According to GGA-PBEsol, B2CoFe (space group No. 38) (+1% biaxial strain in the (100) plane) has a density of states within about 0.2 eV of the Fermi level of 0.660 states/eV per atom, a mean Fermi velocity of 2.066 10⁵ m/s, a spin polarisation near the Fermi level of -31.60 %, an energy relative to the unstrained cell of 1.490 meV/atom and a mean in-plane stress, positive in tension of 3.838 GPa.
According to DFT-LDA, InPSn (space group No. 107) has a density of states within about 0.2 eV of the Fermi level of 0.461 states/eV per atom and a mean Fermi velocity of 9.560 10⁵ m/s.
At the revTPSS level, C5Ti2WZr2 (space group No. 160) (-1% uniaxial strain along [0001]) shows a density of states within about 0.2 eV of the Fermi level of 0.267 states/eV per atom.
According to LAK, CCrFe2Sn (space group No. 123) has a density of states within about 0.2 eV of the Fermi level of 0.604 states/eV per atom, a spin polarisation near the Fermi level of -9.50 % and a largest spin moment on one atom of 2.732 μB.